{"formula": "Mg3HfAu4(110) slab", "sg": "P4/mmm, #123", "case": "6.9 Å thick film", "xc": "r²SCAN+SOC", "E_vac − EF [eV]": 3.99}
{"formula": "Co2Pd(10-10) slab", "sg": "P-62m, #189", "case": "11.7 Å thick film", "xc": "HSE06", "remark": "doubtful: it includes the strain energy of another functional's geometry", "specific surface energy [J m⁻²]": 1.21}
{"formula": "MnFe2F8(101) slab", "sg": "I-42m, #121", "case": "4.3 Å thick film", "xc": "HISS", "remark": "not the ground state; doubtful: this k-mesh is coarse for a metal", "conduction band minimum below the vacuum level [eV]": 5.68}
{"formula": "MgAu3Zn4(010) slab", "sg": "C2/m, #12", "case": "7.3 Å thick film", "xc": "r2SCAN", "computed band gap Eg [eV]": 0.00}
{"formula": "La2Cr2CSi2(100) slab", "sg": "I4/mmm, #139", "case": "6.0 Å thick film", "xc": "r2SCAN", "remark": "doubtful", "specific surface energy [J m⁻²]": 1.14}
{"formula": "Zr5Ge4", "sg": "P6_3/mcm, #193", "case": "Mo_Zr defect (8-fold site), 1 in every 20 substituted", "xc": "PBEsol", "remark": "doubtful", "substitution energy E_sub [eV]": 0.97}
{"formula": "Zr3AlO", "sg": "Cmcm", "xc": "GAM", "mean density of states in a window of roughly ±0.4 eV centred on EF [states/eV per atom]": 0.576}
{"formula": "CeTeCl(100) slab", "sg": "P4/nmm, #129", "case": "4.4 Å thick film", "xc": "MACE-MPA-0 (machine-learned potential)", "specific surface energy [J m⁻²]": 0.18}
{"formula": "Ti8PdSi2Sb4", "sg": "C2, #5", "case": "Ar_i^{0} defect, vs. pure elements, 30 atoms/cell", "xc": "r2SCAN", "formation energy [eV]": 5.31}
{"formula": "VNbW2O10", "sg": "P4mm, #99", "case": "W_i^{0} defect, 28 atoms per supercell", "xc": "r2SCAN", "maximum host-atom displacement [Å]": 0.754}
{"formula": "ScCd3InO6", "sg": "R3m, #160", "case": "Zn_In defect, 1 in every 4 substituted", "xc": "r²SCAN+rVV10", "substitution energy E_sub [eV]": 3.09}
{"formula": "CuAl2-type Ta2Ni", "sg": "I4/mcm, #140", "case": "Ga_Ni defect, 1 in every 8 substituted", "xc": "PBEsol", "mean density of states in a window of roughly ±0.4 eV centred on EF [states/eV per atom]": 0.892}
{"formula": "Ti2FeIr(110) slab", "sg": "Fm-3m, #225", "case": "4.3 Å thick film", "xc": "PBEsol", "computed band gap Eg [eV]": 0.00}
{"formula": "BaSr2Ga2Si2", "sg": "Immm, #71", "xc": "PET-OMat-S (machine-learned potential)", "mean atomic volume [Å^3/atom]": 28.6}
{"formula": "CsRbPdSe2(100) slab", "sg": "Imm2, #44", "case": "3.8 Å thick film", "xc": "HISS", "VBM depth below vacuum [eV]": 4.23}
{"formula": "Ru2AlSi", "sg": "P4/mmm", "case": "Pt substituting for Ru, 1 in 16", "xc": "HSE06", "remark": "doubtful", "mean density of states in a window of roughly ±0.4 eV centred on EF [states/eV per atom]": 0.164}
{"formula": "TiMnRh2", "sg": "P4/mmm", "case": "neutral Mn-on-Rh antisite, 32-atom cell, from the pure elements", "xc": "r²SCAN+rVV10", "remark": "doubtful: it includes the strain energy of another functional's geometry", "formation energy [eV]": 1.66}
{"formula": "ordered PbSe0.625Te0.375", "sg": "R-3m, #166", "case": "Li_Pb defect (site 2 of 4), with 12.5% lithium", "xc": "r2SCAN", "cell length a [Å]": 4.384, "average distance from the impurity site to the 6 nearest atoms [Å]": 3.002, "relative change in mean atomic volume [%]": -3.989}
{"formula": "Hf5Ru4Ni", "sg": "P4/mmm", "case": "(101) surface, 12.5 Å film", "xc": "WC", "E_vac − EF [eV]": 3.22}
{"formula": "Au3Ag7In2", "sg": "P2/m, #10", "case": "Sn_In defect, 1 in every 4 substituted", "xc": "SevenNet-0 (machine-learned potential)", "substitution energy E_sub [eV]": 0.01}
{"formula": "Ir6Sn2GeB6", "sg": "Fmmm, #69", "xc": "PBEsol", "computed band gap Eg [eV]": 0.00}
{"formula": "6R-TaSe2", "sg": "R3m", "case": "Ge substituting for Ta (site 2 of 2), 1 in 8", "xc": "rVV10", "mean density of states in a window of roughly ±0.4 eV centred on EF [states/eV per atom]": 0.498}
{"formula": "VAu8(001) slab", "sg": "I4/mmm, #139", "case": "8.0 Å thick film", "xc": "HSE06", "remark": "not the ground state; doubtful: it includes the strain energy of another functional's geometry", "specific surface energy [J m⁻²]": 1.02}
{"formula": "LaRhGe(110) slab", "sg": "I4_1md, #109", "case": "12.2 Å thick film", "xc": "BEEF-vdW", "E_vac − EF [eV]": 3.63}